Computed values

crystal & symmetry & system & functional & remark & formation energy relative to that of F's most stable site (extreme Cu-rich limit, where a native defect costs no energy) [eV] & formation energy relative to that of F's most stable site (extreme Al-rich limit, where a native defect costs no energy) [eV] & formation energy relative to that of F's most stable site (chemical potentials midway between their two extremes) [eV] \\
\hline
CuAl & C2/m & off-center F on Al's site, the 2d Al site, cell with β = 125° & r2SCAN meta-GGA & not checked against measurements & 0.83 & 1.73 & 1.28 \\